DFT results

the AlFeHfRh(1 1 0) surface (space group No. 216) (film 4.3 angstroms in thickness) was studied in DFT (r2SCAN) (remark: doubtful: it includes the strain energy of another functional's geometry), where its surface energy σ equals 2.1 J/m².

Within DFT (LDA), a neutral missing N atom in LaNO2Sc2 (space group No. 164) (24-atom cell, μi = μi(pure element)) (remark: doubtful: it includes the strain energy of another functional's geometry) is found to have an energy of formation of 5.0 eV.

Within DFT (PBEsol), Ba3BiO (space group No. 221) (remark: doubtful) is found to have a DOS within ~0.4 eV of EF of 0.597 states/eV per atom.

A neutral Rh interstitial in Rh (space group Fm-3m) (27-atom cell) was studied in DFT (r2SCAN), where its DOS within ~0.4 eV of EF equals 1.278 states/eV per atom.

Within DFT (r2SCAN), a S substitutional on P (next to 2 Al and 2 In) in Al2In4N3P3 (space group No. 8) (1 in every 9 substituted) is found to have a DOS within ~0.4 eV of EF of 0.070 states/eV per atom.

the AsGaO4(1 1 0) surface (space group No. 20) (film 15.0 angstroms in thickness) was studied in MACE-MPA-0+D3(BJ) (machine-learned potential), where its surface energy σ equals 0.8 J/m².

A neutral missing Pt atom (next to 8 Pt and 4 W) in NiPt6W (space group No. 123) (32-atom host supercell) was studied in hybrid DFT (HSE06), where its DOS within ~0.4 eV of EF equals 0.471 states/eV per atom, its spin polarization near EF equals -15.46 % and its maximum local spin moment equals 1.049 μ_B.

Within PET-OMAD-S (machine-learned potential), a neutral Ta antisite on the Nb site (next to 4 Nb and 4 Ta) in Nb2Ta (space group No. 65) (supercell of 24 atoms, under tantalum-rich conditions) is found to have an energy of formation of 0.0 eV.

Within vdW-DF-cx, Ir3Ni (space group No. 123) is found to have a DOS within ~0.2 eV of EF of 1.121 states/eV per atom and a mean Fermi velocity ⟨vF⟩ of 4.029 10⁵ m/s.

Within DFT (r2SCAN), the BaIn2Y(1 1 0) surface (space group No. 123) (film 13.8 angstroms in thickness) is found to have an E_vac − EF of 3.1 eV.

Within HSE12s, a sheet of SnTeS4 (space group P2/m) (4 layers) is found to have a calculated band gap of 1.3 eV.

the CdHg2S2Se(0 1 0) surface (space group No. 36) (film 10.9 angstroms in thickness) was studied in hybrid DFT (HSE06), where its ionization potential (IP) equals 6.1 eV.

Within hybrid DFT (HSE06), the Ga3InP3Sb(11-20) surface (space group No. 156) (film 8.1 angstroms in thickness) (remark: doubtful: it includes the strain energy of another functional's geometry) is found to have a surface energy σ of 0.5 J/m².

MgZnGeSiAs4 (space group I-4) was studied in DFT (PBEsol), where its enthalpy of formation equals -0.2 eV atom⁻¹.

the S3SnSr2(0 0 1) surface (space group No. 15) (film 15.9 angstroms in thickness) was studied in HSEsol, where its electron affinity equals 1.4 eV.

the Al3Co2Hf3Rh(10-10) surface (space group No. 189) (film 5.9 angstroms in thickness) was studied in DFT (LDA) (remark: doubtful: it includes the strain energy of another functional's geometry), where its surface energy σ equals 2.5 J/m².

Within r²SCAN+SOC, a neutral Rh vacancy (site 2 of 4) in Ti2IrRh9 (space group P4/mmm) (48-atom cell) is found to have a DOS within ~0.4 eV of EF of 0.907 states/eV per atom.

A neutral Co vacancy in CoTeS2 (space group R-3m) (28-atom cell) was studied in DFT (r2SCAN), where its average nearest-neighbor outward relaxation at the defect site equals 0.060 Å and its maximum host-atom displacement Δr_max equals 0.285 Å.

Within HSE03, the (100) surface of VSnO4 (space group I41md) (9.8 Å film) is found to have an E_vac − EF of 5.6 eV.

Within hybrid DFT (HSE06), Pb substituting for In (site 1 of 2) in bixbyite In2O3 (space group Ia-3) (1 in 16) is found to have a calculated largest gap near EF of 1.890 eV and a calculated energy of the lowest unoccupied state relative to the highest occupied state of 0.000 eV. As measured, undoped In2O3 (cubic, Ia-3) has a band gap of 2.6 eV (indirect, forbidden).

The (11-20) surface of NiPt (space group P3m1) (6.7 Å film) was studied in MEAM (force field), where its surface energy σ equals 2.0 J/m².

Within hybrid DFT (HSE06), Cs2CdGeS2O2 (space group C2) is found to have a calculated band gap of 3.1 eV.

Within DFT (PBEsol), Fe6Ni2Pt (space group No. 12) is found to have an enthalpy of formation of 0.0 eV atom⁻¹.

Bi substituting for Te (site 2 of 3) in Zn4STe3 (space group P3m1) (1 in 12) was studied in DFT (r2SCAN), where its a-axis lattice constant equals 4.188 Å, its c equals 13.88 Å, its mean distance between the dopant and its 4 nearest neighbours equals 2.653 Å and its relative variation of the volume per atom equals 0.333 %.

Ga2ScZn2 (space group No. 139) was studied in DFT (PBEsol), where its second-order elastic constant C33 equals 182.1 GPa, its second-order elastic constant C44 equals 53.71 GPa, its isotropic Poisson ratio (VRH) equals 0.265, its polycrystalline P-wave velocity equals 4.999 km/s, its polycrystalline transverse sound velocity equals 2.825 km/s and its θD^el equals 367.5 K.

SbSc4Se2Te (space group No. 10) was studied in r²SCAN-L, where its volume per atom equals 23 A^3/atom.

Within DFT (PBEsol), Mo2Ru3Ni (space group P3m1) is found to have a calculated band gap of 0.0 eV.

Within DFT (PBEsol), a Cd substitutional on Cu (6-fold site) in BaCu4P2 (space group No. 166) (1 in every 16 substituted) is found to have a DOS within ~0.4 eV of EF of 0.258 states/eV per atom.

Within hybrid DFT (HSE06), a neutral missing C atom (site 4 of 4) in C7Hf5Ti2 (space group No. 12) (42-atom host supercell) is found to have a DOS within ~0.4 eV of EF of 0.118 states/eV per atom.

A P substitutional on N (next to 5 Sc and 1 Ti) in N3Sc2Ti (space group No. 139) (1 in every 15 substituted) was studied in rev-vdW-DF2 (remark: doubtful: it includes the strain energy of another functional's geometry), where its energy of substitution equals 4.0 eV.

Within HSE12s, Hf4N2Si (space group No. 63) is found to have a DOS within ~0.4 eV of EF of 0.302 states/eV per atom.

Within GAM, a neutral native Mo interstitial in MoO4P (space group No. 63) (48-atom cell, μi = μi(pure element)) (remark: not the ground state; doubtful: it includes the strain energy of another functional's geometry) is found to have an energy of formation of 6.1 eV.